Formula; Symmetry; System; Theory; Remark; Result
AgV; P4/nmm; 16 GPa; HSE12s; -; "density of states within about 0.2 eV of the Fermi level 0.583 states/eV per atom; mean Fermi velocity 4.737 10⁵ m/s"
Cu3HfS4; I-42m; -; DFT-r2SCAN; -; density of states within about 0.2 eV of the Fermi level 1.070 states/eV per atom
MgAl3O; Pm-3m; -; DFT-r2SCAN; -; density of states within about 0.2 eV of the Fermi level 0.788 states/eV per atom
CuIrMg4; I422; 2.5 GPa; HISS; -; density of states within about 0.2 eV of the Fermi level 0.123 states/eV per atom
Ti3IrCuIn3; P-6; -; DFT-r2SCAN; -; density of states within about 0.2 eV of the Fermi level 0.743 states/eV per atom
GaGeTi4; P-6m2; cell parameters taken from Ti4GaSn; DFT-HSE06; doubtful: the k-mesh, or the interpolation on it, may be too coarse; density of states within about 0.2 eV of the Fermi level 0.597 states/eV per atom
V2CGa; R-3m; -; optB86b-vdW; -; "density of states within about 0.2 eV of the Fermi level 0.626 states/eV per atom; mean Fermi velocity 3.132 10⁵ m/s"
O2Ta; P-3m1; -; rev-vdW-DF2; -; "density of states within about 0.2 eV of the Fermi level 0.696 states/eV per atom; mean Fermi velocity 3.158 10⁵ m/s"
Ta3W2Zr; P4/mmm; -; optB88-vdW; -; density of states within about 0.2 eV of the Fermi level 0.997 states/eV per atom
NbTiPtSe6; P3m1; -; LDA (VWN); -; density of states within about 0.2 eV of the Fermi level 0.403 states/eV per atom
CGe7; Amm2; -; r2SCAN+D3(BJ); -; density of states within about 0.2 eV of the Fermi level 0.095 states/eV per atom
CoFeNi2; P4/mmm; (001) in-plane biaxial strain of -1%; DFT-r2SCAN; -; "density of states within about 0.2 eV of the Fermi level 0.575 states/eV per atom; mean Fermi velocity 4.081 10⁵ m/s; spin polarisation near the Fermi level -51.72 %; largest spin moment on one atom 3.030 μB; energy relative to the unstrained cell 2.183 meV/atom; mean in-plane stress, positive in tension -3.458 GPa"
PdNb2Se6; C2/m; -; HISS; -; density of states within about 0.2 eV of the Fermi level 0.141 states/eV per atom
MoW3; Immm; (010) in-plane biaxial strain of -2%; SCAN+rVV10; -; "density of states within about 0.2 eV of the Fermi level 0.454 states/eV per atom; mean Fermi velocity 8.030 10⁵ m/s; energy relative to the unstrained cell 24.61 meV/atom; mean in-plane stress, positive in tension -12.82 GPa"
PtSi4TiZr2; Pm; cell parameters taken from Zr2TiNiSi4; DFT-r2SCAN; doubtful: the average over energy may be far from the value at the Fermi level itself, and can even change the other way; density of states within about 0.2 eV of the Fermi level 0.354 states/eV per atom
CSiTa2; R-3m; -; DFT-r2SCAN; -; "density of states within about 0.2 eV of the Fermi level 0.632 states/eV per atom; mean Fermi velocity 5.332 10⁵ m/s; Drude plasma energy (mean over directions) 6.522 eV; Drude plasma energy (in the basal plane) 6.764 eV; Drude plasma energy (along c) 6.011 eV; resistivity times mean free path, ρλ (mean over directions) 7.321 10⁻¹⁶ Ω m²"